tetragonal Co3InAl2 (P4/mmm) by HSEsol → V/N 12 Å^3/atom
Sr2MnO2Cl2 (I4/mmm), -1.6% uniaxial strain along [001] by PBEsol → density of states within about 0.2 eV of the Fermi energy 0.324 states/eV per atom, electron spin polarization in an energy window around E_F -72.05 %, largest local spin magnetic moment μ_spin 3.491 Bohr magnetons, E_strained − E_unstrained 1.038 meV/atom, uniaxial stress σ (positive in tension) -1.189 GPa